Simulation summary

At the r2SCAN+rVV10 level, face-centered cubic Ag(110)/cubic AlAs(110) shows a minimum distance across the interface d_min of 2.56 Å and an interface dipole Δ of -0.511 eV. At the r2SCAN+rVV10 level, Fm-3m Au(111) on I-42m Cu2ZnGeSe4(103) shows a minimum distance across the interface d_min of 2.50 Å and an interface dipole Δ of 0.314 eV. At the r2SCAN+rVV10 level, TiSi2(010) [Cmcm]/cubic RuGe(100) shows a minimum distance across the interface d_min of 2.37 Å and an interface dipole Δ of -0.180 eV. According to r2SCAN+rVV10, hexagonal LaZn5(0001)/rhombohedral LaAlO3(0001) has a minimum distance across the interface d_min of 1.94 Å and an interface dipole Δ of 1.26 eV. At the r2SCAN+rVV10 level, face-centered cubic Au(100)/cubic KHgF3(100) shows a minimum distance across the interface d_min of 2.25 Å and an interface dipole Δ of -0.553 eV. According to r2SCAN+rVV10, Cu3Au-type HfIr3(110)/cubic LaN(100), lattice match 2 has a minimum distance across the interface d_min of 2.05 Å and an interface dipole Δ of 2.26 eV. According to r2SCAN+rVV10, hexagonal YSi2(10-11)/tetragonal Ba2SnO4(001), lattice match 2 has a minimum distance across the interface d_min of 1.73 Å and an interface dipole Δ of 2.90 eV. According to r2SCAN+rVV10, body-centered cubic Nb(100)/monoclinic ZrO2(11-1) has a minimum distance across the interface d_min of 2.14 Å and an interface dipole Δ of -0.174 eV. According to r2SCAN+rVV10, P63/mmc CrSb(0001) on R-3m Ca2PI(0001) has a minimum distance across the interface d_min of 2.83 Å and an interface dipole Δ of -0.291 eV. According to r2SCAN+rVV10, orthorhombic RuB2(100)/cubic ZrO2(111) has a minimum distance across the interface d_min of 1.41 Å and an interface dipole Δ of 0.865 eV. At the r2SCAN+rVV10 level, Cmcm ZrGe2(010) on P6222 CrSi2(10-10) shows a minimum distance across the interface d_min of 2.41 Å. At the r2SCAN+rVV10 level, hexagonal Hf(10-10)/monoclinic Ba2TiO4(001), lattice match 2 shows a minimum distance across the interface d_min of 2.03 Å and an interface dipole Δ of 2.31 eV. According to r2SCAN+rVV10, hexagonal C(0001)/cubic CaF2(111) has a minimum distance across the interface d_min of 3.22 Å and an interface dipole Δ of -0.0437 eV. At the r2SCAN+rVV10 level, α-Ta(110)/orthorhombic GeF2(101) shows a minimum distance across the interface d_min of 2.11 Å and an interface dipole Δ of 1.20 eV. According to r2SCAN+rVV10, Fm-3m Ir(110) on Fd-3m La2Zr2O7(110) has a minimum distance across the interface d_min of 2.01 Å and an interface dipole Δ of 1.62 eV. At the r2SCAN+rVV10 level, cubic MgAg(110)/cubic CaF2(111) shows a minimum distance across the interface d_min of 2.07 Å and an interface dipole Δ of 1.55 eV. According to r2SCAN+rVV10, hexagonal Dy(10-11)/cubic CaO(100) has a minimum distance across the interface d_min of 2.35 Å and an interface dipole Δ of 2.85 eV. According to r2SCAN+rVV10, trigonal Ta2C(0001)/monoclinic CaGa4O7(100) has a minimum distance across the interface d_min of 2.02 Å and an interface dipole Δ of 0.670 eV. At the r2SCAN+rVV10 level, rhombohedral PtTe(0001)/cubic GaAs(110), lattice match 3 shows a minimum distance across the interface d_min of 3.25 Å and an interface dipole Δ of 0.0511 eV. According to r2SCAN+rVV10, Fm-3m Au(111) on R-3m NaLuS2(0001) has a minimum distance across the interface d_min of 2.92 Å and an interface dipole Δ of 2.12 eV. According to r2SCAN+rVV10, hexagonal Ta3AlC2(0001)/cubic PbS(111) has a minimum distance across the interface d_min of 2.47 Å and an interface dipole Δ of 1.64 eV. At the r2SCAN+rVV10 level, face-centered cubic Pd(110)/rhombohedral TiNb3O6(10-11) shows a minimum distance across the interface d_min of 2.11 Å and an interface dipole Δ of 0.402 eV. According to r2SCAN+rVV10, P63/mmc Re(10-11) on P63mc AlN(10-10), fit 2 has a minimum distance across the interface d_min of 2.00 Å and an interface dipole Δ of 1.33 eV. At the r2SCAN+rVV10 level, cubic LuPd(100)/cubic CaO(100) shows a minimum distance across the interface d_min of 2.35 Å and an interface dipole Δ of 3.72 eV.